formula, symmetry, system, expt., method, result
Mn3GaN (manganese gallium nitride), "Pm-3m, No. 221", (001) plane strained biaxially by +1%, -, DFT-PBE, magnetization M 0.6 μB per atom
Al2CuRu, "P4/mmm, No. 123", -, -, DFT (r2SCAN), DOS within ~0.2 eV of EF 0.278 states/eV per atom; average Fermi velocity 7.110 10⁵ m/s
ordered Sc0.25In0.75N, "Pm, No. 6", -, -, DFT-PBEsol, cell volume per atom 15 Å3/atom
IrMo3, "Pm-3n, No. 223", (001) plane strained biaxially by -1.2%, "unstrained IrMo3 (Pm-3n): band gap = 0 eV (a metal, no gap)", DFT-PBEsol, computed band gap Eg 0.0 eV